Simulation summary

At the PBEsol level, cubic Cr6GaGe (space group Pm-3, #200) shows a near-Fermi-level density of states (DOS, window half-width ≈ 0.2 eV) of 0.756 states/eV per atom.

At the PBEsol level, Ti2Nb3Ru5 (space group P4/mmm) (at 2.5 GPa) shows a near-Fermi-level density of states (DOS, window half-width ≈ 0.2 eV) of 0.903 states/eV per atom.